Calculated properties

1. Cu₅Pd₆Ta, slab cut parallel to the (010) plane, about 12 Å thick ({110} on the underlying tetragonal axes), with Ni for the outermost Cu: r²SCAN magnetic moment 0.11 μB/atom
2. (100) GeTeU surface (space group No. 139), 4.1 Å film: HISS magnetic moment 1.00 μB/atom